DFT results

## GaAs (gallium arsenide), N_i, charge state -1
r2SCAN results
remark: such values missed their lab check; one k-point can split like atoms by about 0.3 eV
mean initial-state As 3d binding energy shift of 2 atoms at 5.0 Å from the defect centre, relative to the pristine crystal: -0.33 eV